DFT results

Formula, Symmetry, Functional, Result
Ta5W6Mo, "Immm, #71", DFT-r2SCAN, atomic volume 16.6 Å³/atom
RbCdClF2, "P4mm, #99", DFT-r2SCAN, valence-band hole effective mass within the ab plane 3.6 m_e
Bi2Se3, P21/m, r²SCAN + SOC, energy separation of the spin-split valence bands 0.00 meV; valence-band spin-splitting constant 0.00 eV Å; conduction-band spin splitting 0.00 meV; SOC-induced spin-splitting parameter α (conduction band) 0.00 eV Å
Y3Ir2Zn9, Immm, DFT-r2SCAN, reflectivity (450 nm) 49 %; reflectivity (550 nm) 58 %; reflectivity (633 nm) 65 %; reflectivity (650 nm) 66 %